DFT-r2SCAN run on intermetallic La3Sn2 (space group P4/mbm) finished: N(EF) with SOC = 0.47 per eV per atom
r²SCAN+U run on Sr4CoTiO8 (strontium cobalt titanium oxide) (space group Cmmm) finished: me* (DOS) = 7.6 mₑ, electron effective density of states (Nc) at room temperature = 5.3e+20 cm^-3, splitting between the lowest CB and the next like-spin CB = 0.00 eV, hole effective mass = 2.7 mₑ, density of states effective mass of holes = 5.0 mₑ, valence-band effective DOS at room temperature = 2.8e+20 cm^-3
DFT-r2SCAN run on intermetallic Sr2AlSn2 (space group Ibam), Sn-119 Mossbauer data finished: δ(Sn) relative to CaSnO3 or SnO2 = 2.02 mm/s, electric quadrupole splitting at the tin nucleus = 0.29 mm/s, principal EFG component Vzz at the Sn site = -3.11 ×10²¹ V/m², (Vxx − Vyy)/Vzz at the Sn site = 0.86
DFT-r2SCAN run on intermetallic Ir3Zn7 (space group C2/m) finished: ε2 at 3 eV excluding the intraband (Drude) term = 11, ε2 at 5 eV excluding the intraband (Drude) term = 11